C<sub>11</sub>H<sub>20</sub>Cl<sub>3</sub>GaN<sub>2</sub> in P-1
functional: r2SCAN+rVV10
mean Bader atomic volume of nitrogen: 10.5 Å^3
mean Bader atomic volume of hydrogen: 6.5 Å^3
mean Bader atomic volume of gallium: 10.8 Å^3
mean Bader atomic volume of carbon: 9.1 Å^3
mean Bader atomic volume of chlorine: 33.5 Å^3

ZrPdSi3 in P2/m
functional: r²SCAN
mean Bader atomic volume of zirconium: 14.9 Å^3
mean Bader atomic volume of palladium: 20.4 Å^3
mean Bader atomic volume of silicon: 15.8 Å^3

VCrPd14 in P4/mmm
functional: r²SCAN
mean Bader atomic volume of vanadium: 9.9 Å^3
mean Bader atomic volume of chromium: 10.3 Å^3
mean Bader atomic volume of palladium: 15.4 Å^3

intermetallic Pt<sub>6</sub>CdSn in P4/mmm
functional: r²SCAN
mean Bader atomic volume of platinum: 17.2 Å^3
mean Bader atomic volume of cadmium: 13.0 Å^3
mean Bader atomic volume of tin: 13.3 Å^3

Sc12Ni5Bi in Immm
functional: r²SCAN
mean Bader atomic volume of scandium: 15.3 Å^3
mean Bader atomic volume of nickel: 26.8 Å^3
mean Bader atomic volume of bismuth: 42.0 Å^3

intermetallic Ca<sub>5</sub>Sn<sub>3</sub> in I4/mcm
functional: r²SCAN
mean Bader atomic volume of calcium: 17.3 Å^3
mean Bader atomic volume of tin: 56.5 Å^3

intermetallic TbMgNi in Cmcm
functional: r²SCAN
mean Bader atomic volume of terbium: 19.3 Å^3
mean Bader atomic volume of magnesium: 21.2 Å^3
mean Bader atomic volume of nickel: 22.9 Å^3

Hf2AgZn6 in P6/mmm
functional: r²SCAN
mean Bader atomic volume of hafnium: 15.5 Å^3
mean Bader atomic volume of silver: 18.2 Å^3
mean Bader atomic volume of zinc: 16.1 Å^3

intermetallic V<sub>2</sub>CrMn in P4/mmm
functional: r²SCAN
mean Bader atomic volume of vanadium: 11.2 Å^3
mean Bader atomic volume of chromium: 13.8 Å^3
mean Bader atomic volume of manganese: 14.6 Å^3

intermetallic VCo<sub>2</sub>Ni<sub>5</sub> in Fmm2
functional: r²SCAN
mean Bader atomic volume of vanadium: 9.2 Å^3
mean Bader atomic volume of cobalt: 10.7 Å^3
mean Bader atomic volume of nickel: 11.2 Å^3

CaO<sub>2</sub>H<sub>2</sub> in C2/c
functional: r²SCAN
mean Bader atomic volume of calcium: 11.8 Å^3
mean Bader atomic volume of oxygen: 15.9 Å^3
mean Bader atomic volume of hydrogen: 2.4 Å^3

Rb6ZrF12 in R-3
functional: r²SCAN
mean Bader atomic volume of rubidium: 26.3 Å^3
mean Bader atomic volume of zirconium: 9.9 Å^3
mean Bader atomic volume of fluorine: 18.1 Å^3